Computed values

MACE-MPA-0 (machine-learned potential) predicts that C1 Cu1 N1 Se1 in R3m, rhombohedral has a formation energy of 0.17 eV per atom.